Computed values

Calculations on the etch step (*Si)3SiH + NH3(g) → (*Si)2SiH(NH2) + *SiH (NH3 breaking the Si-Si back bond) on H-terminated Si(111) with one H per top-layer Si atom (surface unit cell of 1.15 nm²) with r2SCAN+rVV10 yield a ZPE correction to the activation energy from the adsorbed state of -0.09 eV, a ΔZPE of the transition state relative to the separated reactants of -0.06 eV, a zero-point energy correction to the pre-reaction adsorption energy of 0.03 eV and a ΔZPE of reaction (separated reactants → product) of -0.03 eV.